Computed values

Crystal  Symmetry  System  Method  Remark  Calculated direct band gap [eV]  expt.
BaS (barium sulfide)  #194  -  DD-RSH-CAM  -  3.783  BaS (phase not stated): smallest direct gap 3.94 eV (2 K, at X)
ordered Mg0.125Cd0.875Te  #156  -  GW (G0W0@r²SCAN)  -  1.944  -
HfSn2GeO8  #47  -  hybrid DFT (HSE06)  -  3.104  -
Y2Ga2AlN5 (yttrium gallium aluminum nitride)  #166  -  DFT (LDA)  -  1.338  -
Cu2GeSSe2  #36  (010) in-plane biaxial strain of +1.2%  vdW-DF-C09  doubtful: the gap is so narrow that the bands may be crossed or inverted  0.031  -
Li2LaGaO4 (lithium lanthanum gallium oxide)  #121  -  r²SCAN+D3(BJ)-ATM  -  5.030  -
CdHg5Te6 (cadmium mercury telluride)  #156  -  HSE12  -  0.324  -
Ta2W2O11 (tantalum tungsten oxide)  #166  -  rVV10  -  2.853  -
gamma-Ge3N4  Fd-3m  at 2.5 GPa  B1WC  -  3.436  -
NaMg2Cd2P3  R-3m  -  r²SCAN0  -  2.375  -
ordered Rb0.5Li0.5GaS2  #82  -  PBE0  -  4.260  -
Cu2ZrS3 (copper zirconium sulfide)  #12  -  mBJ  -  0.809  -